When ordered AgAlTe1.5S0.5 [C2] is calculated with r2SCAN+rVV10, the cell volume per atom is 28 Å³ per atom.

We ran r2SCAN meta-GGA on a (112)-oriented surface of TaB [I41/amd] and found that its surface energy γ is 3.2 J/m^2.

When Tm11S15 [C2/m] is calculated with r2SCAN meta-GGA (remark: 4f moments left out), the net magnetic moment μ is 0.0 μ_B/atom.

When Ta9Ir8AuGa2Ge7 [P3m1] is calculated with r2SCAN meta-GGA, the net magnetic moment μ is 0.0 μ_B/atom.

When BaLaThCu3Sb4 [Cc] is calculated with r2SCAN+rVV10, the net magnetic moment μ is 0.0 μ_B/atom.

When Sc3AlTe6 [R3] is calculated with r2SCAN meta-GGA, the cell volume per atom is 30 Å³ per atom.

We ran r2SCAN+rVV10 on the (21-1) surface of CsTaI6 [C2/c] and found that its surface energy γ is 0.2 J/m^2.

We ran r2SCAN meta-GGA on a (131)-oriented surface of Li10Au3Zn4GaAl2As10 [C222] and found that its surface energy γ is 0.6 J/m^2.